DFT results

[r2SCAN+rVV10] triclinic C20H38N2O8 (P-1): electrons per atom (filled shells, N 2p) = 3.4, band centre from the valence band top (filled shells, N 2p) = -4.66 eV